Si(100)-(2×1)-H with singly H-terminated dimer atoms, reaction Si-H* + SiMe3Cl → Si-SiMe3* + HCl (ligand exchange on a hydrogen-ended surface), 1.18 nm² cell by HSE06-D3(BJ)//r²SCAN+rVV10 (remark: not checked against measurements) → adsorption energy before reaction (negative if bound) -0.43 eV, ΔE_rxn from the separated reactants to the separated products 0.59 eV, reaction energy excluding product desorption (separated reactants to adsorbed products) 0.55 eV, E_des (product) 0.03 eV
NiAl (110) surface, no adsorbates, etch step HCl(g) → Cl (on 1 Al and 2 Ni) + H (on 1 Al and 1 Ni) (HCl breaking its H-Cl bond), 0.92 nm² cell by r²SCAN+rVV10 (remark: not checked against measurements) → adsorption energy before reaction (negative if bound) -0.24 eV, energy of reaction, separated reactants to product -1.40 eV
bare GaN(11-20), reaction NH3(g) → NH2* + H* (dissociative adsorption; NH2 goes to the Ga atom and H to the N atom) at two bonded surface atoms (bare Ga and bare N), 1.14 nm² cell by rev-vdW-DF2//r²SCAN+rVV10 (remark: not checked against measurements) → adsorption energy before reaction (negative if bound) -1.61 eV, product energy referenced to the separated reactants -1.21 eV
OH-terminated α-cristobalite SiO₂(101), 4.9 single SiOH/nm², reaction O-Sn(NMe2)3* + NH2 → O-Sn(NMe2)2(NMeCH2)* + NH3 (hydrogen abstraction by a radical; following O-H* + Sn(NMe2)4 → O-Sn(NMe2)3* + HNMe2; the grafted Sn is bonded to one O of the surface), 1.63 nm² cell by ωB97M-V//r²SCAN+rVV10 with a CCSD(T) cluster correction (remark: not checked against measurements) → adsorption energy before reaction (negative if bound) 0.02 eV, ΔE_rxn from the separated reactants to the separated products -0.74 eV, reaction energy excluding product desorption (separated reactants to adsorbed products) -1.26 eV, E_des (product) 0.52 eV
NH₂/NH-terminated β-Si₃N₄(0001) (6.0 NH₂/nm², 6.0 NH/nm²), etch step (*N)2(*NH)GeF + H2O(g) → (*N)2GeF(OH)···*NH2 (H2O adding across the Ge-N back bond (to *NH); Ge in place of the reacting Si atom), 1.50 nm² cell by rev-vdW-DF2//r²SCAN+rVV10 (remark: not checked against measurements) → reactant adsorption energy (negative if bound) -0.45 eV, relative energy of the product (separated reactants = 0) 0.20 eV
clean GaAs(001)-(2×4)β2, reaction Ga(CH3)3(g) → Ga(CH3)2* + CH3* (dissociative adsorption; Ga(CH3)2 goes to the As atom and CH3 to the Ga atom) at a threefold atom at the trench's edge and the dimer atom that it bears (bare Ga and bare As), 2.55 nm² cell by rev-vdW-DF2//r²SCAN+rVV10 (remark: not checked against measurements) → adsorption energy before reaction (negative if bound) -0.54 eV, product energy referenced to the separated reactants -1.24 eV
otherwise H-covered Si(001)-2×1, with its top layer of Ge, reaction B2H6(g) → BH3* + BH3(g) (dissociative adsorption) at the two atoms of one dimer (bare Ge and bare Ge), 2.36 nm² cell by RPBE//r²SCAN+rVV10 (remark: not checked against measurements) → adsorption energy before reaction (negative if bound) 0.19 eV, ΔE_rxn from the separated reactants to the separated products 0.94 eV
adsorbate-free Si(001)-(2×1), reaction BH3(g) → BH2* + H* (dissociative adsorption; BH2 goes to the Sb atom and H to the Si atom) at the two atoms of one dimer (bare Si and bare Sb), 2.36 nm² cell by HSE06-D3(BJ)//r²SCAN+rVV10 (remark: not checked against measurements; the adsorbed state is at another site) → adsorption energy before reaction (negative if bound) -2.20 eV
clean monoclinic HfO₂(-111) surface, ligand transfer O* + BF3 → O-BF2* + F*, which hands F to a top Hf atom (originally bonded to 6 O), 1.31 nm² cell by r²SCAN+rVV10 (remark: not checked against measurements) → adsorption energy before reaction (negative if bound) -2.56 eV, energy of reaction, separated reactants to product -2.16 eV
otherwise H-covered Si(001)-2×1, reaction SiHCl3(g) → SiHCl2* + Cl* (dissociative adsorption; SiHCl2 goes to the P atom and Cl to the Si atom) at the two atoms of one dimer (bare Si and bare P), 2.36 nm² cell by HSE06-D3(BJ)//r²SCAN+rVV10 with a ωB97M-V cluster correction (remark: not checked against measurements) → adsorption energy before reaction (negative if bound) -0.50 eV
hydroxylated α-Al₂O₃(0001) with 15.3 bridging OH/nm², reaction O-H* + SiH(NMe2)3 → O-SiH(NMe2)2* + HNMe2 (first ligand exchange), 1.37 nm² cell by HSE06-D3(BJ)//r²SCAN+rVV10 (remark: not checked against measurements; a more strongly bound state lies off this path) → adsorption energy before reaction (negative if bound) -0.81 eV
bare Ir(111) surface, reaction NH3 → NH2* + H* (dissociative adsorption), 1.02 nm² cell by RPBE//r²SCAN+rVV10 (remark: not checked against measurements) → adsorption energy before reaction (negative if bound) -0.67 eV, product energy referenced to the separated reactants -0.11 eV
otherwise H-covered 4H-SiC(000-1) with bilayer steps, reaction SiHCl3(g) → SiCl3* + H* (dissociative adsorption; SiCl3 goes to the C atom and H to the Si atom) at an atom of a step's edge and the lower terrace's nearest (bare Si and bare C), 2.62 nm² cell by r²SCAN+rVV10 (remark: not checked against measurements) → adsorption energy before reaction (negative if bound) -0.44 eV, product energy referenced to the separated reactants -1.95 eV, energy of reaction from isolated reactants to product, at the best site identified -3.47 eV
fluorinated monoclinic ZrO₂(-111) surface at a F coverage of 18.0 nm⁻², ligand transfer F* + BCl3 → Cl* + BFCl2, which hands Cl to a top Zr atom (originally bonded to 5 F and 3 O), 1.33 nm² cell by RPBE//r²SCAN+rVV10 (remark: not checked against measurements; the starting site has a lower form; the surface is metastable, as it has a lower form) → adsorption energy before reaction (negative if bound) 0.35 eV, ΔE_rxn (separated reactants → separated products) 0.01 eV, E(adsorbed products) − E(separated reactants) 1.47 eV
(10-14)-oriented NiCl₂ surface, ligand transfer Cl* + HCOOH → HCOO* + HCl, which hands HCOO to a top Ni atom (originally bonded to 5 Cl), 1.44 nm² cell by r²SCAN+rVV10 (remark: not checked against measurements) → adsorption energy before reaction (negative if bound) -1.01 eV, ΔE_rxn (separated reactants → separated products) 0.37 eV, E(adsorbed products) − E(separated reactants) 0.06 eV, reaction energy of the product desorption step 0.31 eV
Ge(111), with one H on each top Ge atom, etch step (*Ge)SiH2F + H2O(g) → *GeH + SiH2F(OH)(g) (H2O breaking the last Si-Ge back bond), 1.25 nm² cell by HSE06-D3(BJ)//r²SCAN+rVV10 (remark: not checked against measurements) → reactant adsorption energy (negative if bound) -0.26 eV, ΔE (separated reactants → separated products) -0.53 eV, final-state energy relative to the separated reactants (products still adsorbed) -0.80 eV, energy required to desorb the volatile reaction product 0.27 eV
bare InN(10-10), reaction Ga(CH3)3(g) → Ga(CH3)2* + CH3* (dissociative adsorption; Ga(CH3)2 goes to the N atom and CH3 to the In atom) at two bonded surface atoms (bare In and bare N), 1.61 nm² cell by r²SCAN+rVV10 (remark: not checked against measurements) → adsorption energy before reaction (negative if bound) -1.93 eV, product energy referenced to the separated reactants -2.57 eV
β-ZrF₄ (-111) surface, ligand transfer F* + Hacac → acac* + HF, which hands acac to a top Zr atom (originally bonded to 6 F), 1.80 nm² cell by rev-vdW-DF2//r²SCAN+rVV10 (remark: not checked against measurements) → adsorption energy before reaction (negative if bound) -1.29 eV, ΔE_rxn (separated reactants → separated products) -0.25 eV, E(adsorbed products) − E(separated reactants) -0.35 eV, reaction energy of the product desorption step 0.10 eV
bare AlN(11-20), reaction In(CH3)3(g) → In(CH3)2* + CH3* (dissociative adsorption; In(CH3)2 goes to the N atom and CH3 to the Al atom) at two bonded surface atoms (bare Al and bare N), 1.07 nm² cell by HSE06-D3(BJ)//r²SCAN+rVV10 (remark: not checked against measurements) → adsorption energy before reaction (negative if bound) -2.52 eV
(100)-oriented HfF₄ surface, ligand transfer F* + HCl → Cl* + HF, which hands Cl to a top Hf atom (originally bonded to 6 F), 1.52 nm² cell by RPBE//r²SCAN+rVV10 (remark: not checked against measurements) → adsorption energy before reaction (negative if bound) 0.15 eV, ΔE_rxn (separated reactants → separated products) 0.36 eV, E(adsorbed products) − E(separated reactants) 0.42 eV, reaction energy of the product desorption step -0.07 eV
hydroxylated cubic bixbyite In₂O₃(111) with 3.4 bridging OH groups per nm², reaction O-GaMe2* + H2O → O-GaMe(OH)* + CH4 (co-reactant's ligand exchange; following O-H* + GaMe3 → O-GaMe2* + CH4; the grafted Ga is bonded to one O and one OH of the surface), 1.78 nm² cell by r²SCAN+rVV10 (remark: not checked against measurements) → adsorption energy before reaction (negative if bound) -1.14 eV, ΔE_rxn from the separated reactants to the separated products -0.21 eV, E(separated products, best site found) − E(separated reactants) -1.14 eV, reaction energy excluding product desorption (separated reactants to adsorbed products) -0.45 eV, E_des (product) 0.24 eV